compound & space group & system & method & remark & result \\
\hline
Sc3CoNi2 & P4/mmm & - & rev-vdW-DF2 & - & magnetic moment 0.04 μ_B/atom \\
Li$_{2}$AgAsS$_{4}$ & No. 121 & (100)-plane biaxial strain: +3% & PBEsol & - & ε(0) 8.7 \\
PtIrNi2Al4 & Pmm2 & - & LDA & - & mean atomic volume 12.6 A^3/atom \\
Cu$_{2}$Ag$_{2}$Zn & No. 139 & - & r2SCAN & without LO-TO splitting & highest optical phonon frequency at Γ 210 cm^-1 \\
LiThNTe & No. 166 & - & optB88-vdW & - & mean atomic volume 21.6 A^3/atom \\
Cu$_{2}$Al$_{2}$S$_{2}$TeSe & No. 1 & - & r2SCAN & - & mean interatomic distance between selenium and its 4 nearest neighbouring atoms 2.443 Å \\
MgCa$_{2}$S$_{3}$ & No. 71 & - & HSE06 & - & mean atomic volume 21.3 A^3/atom \\
Rh$_{3}$Al$_{5}$ & No. 99 & - & PBEsol & - & bulk modulus B 128 GPa \\
Sr4Sc4In3Ga & I4mm & - & PBEsol & - & computed band gap 0.00 eV \\
Cu2VTeS3 & Cm & - & SCAN+rVV10 & - & density of states within about 0.4 eV of the Fermi energy 0.425 states/eV per atom; mixing enthalpy with respect to P-42m Cu$_{2}$VS$_{4}$ and P-42m Cu$_{2}$VTe$_{4}$ -17.11 meV atom⁻¹ \\
Ca2AuN & R-3m & - & PBEsol & - & G$_{Hill}$ 32.03 GPa; Young's modulus (Voigt–Reuss–Hill average) 81.89 GPa; C$_{11}$ 106.5 GPa; C$_{12}$ 36.30 GPa; C$_{13}$ 39.63 GPa \\
BiGaO$_{3}$ & No. 161 & - & DD-RSH-CAM & - & computed smallest valence-to-conduction band gap at the same k-point 5.155 eV \\
Ca$_{3}$PIBr$_{2}$ & No. 123 & - & rMS-RPBEl & - & computed band gap 1.94 eV \\
PtAu$_{2}$ & No. 12 & uniaxial [100] strain of -1.2% & r2SCAN & doubtful & strain energy per atom 0.542 meV atom⁻¹ \\
Nb$_{2}$MoZn & No. 123 & - & M06-SX & - & density of states within about 0.2 eV of the Fermi energy 0.242 states/eV per atom \\
W$_{4}$Si$_{3}$C & No. 42 & - & AM05 & doubtful: it includes the strain energy of another functional's geometry & mixing enthalpy with respect to P-6m2 WC and P-6m2 WSi 265.4 meV atom⁻¹ \\
ZrAl$_{2}$Si & No. 139 & - & HISS+SOC & - & density of states within about 0.2 eV of the Fermi energy 0.325 states/eV per atom; mean Fermi velocity ⟨v$_{F}$⟩ 6.321 10⁵ m/s \\
TiIr2Ga & Fm-3m & on the lattice of MnIr2Ga & HSE06 & - & density of states within about 0.2 eV of the Fermi energy 0.846 states/eV per atom; mean Fermi velocity ⟨v$_{F}$⟩ 2.545 10⁵ m/s \\
skippenite (Bi$_{2}$Se$_{2}$Te) & No. 166 & (0001)-plane biaxial strain: +1.5% & HSE06+D3(BJ) & - & lowest Γ-point phonon frequency excluding acoustic modes (imaginary reported as negative) 45.83 cm^-1 \\
CdSiSb2 & I-42d & - & PBEsol & doubtful: the gap is so narrow that the bands may be inverted & hole effective mass (harmonic mean over directions) 0.045 mₑ \\
BeCd2Te3 & P3m1 & +2.4% biaxial strain in the (0001) plane & HSE06 & - & computed smallest valence-to-conduction band gap at the same k-point 1.921 eV \\
ordered W$_{0.25}$Mo$_{0.75}$Te$_{2}$ & No. 44 & - & rVV10 & without LO-TO splitting & highest optical phonon frequency at Γ 271 cm^-1 \\
TiMoRh$_{3}$Co$_{3}$ & No. 115 & - & r2SCAN & - & density of states within about 0.2 eV of the Fermi energy 0.640 states/eV per atom \\
TaTiC$_{2}$ & No. 59 & - & r2SCAN & without LO-TO splitting & highest optical phonon frequency at Γ 661 cm^-1 \\